| formula | symmetry | method | result |
|---|---|---|---|
| SnCl₂·2H₂O | P2₁/c | r2SCAN meta-GGA | r2SCAN band gap without spin-orbit coupling 4.22 eV |
| AgZn₂In₂ | C2/c | r2SCAN meta-GGA | imaginary part of the interband dielectric function at 3 eV 7.5; imaginary part of the interband dielectric function at 5 eV 2.4 |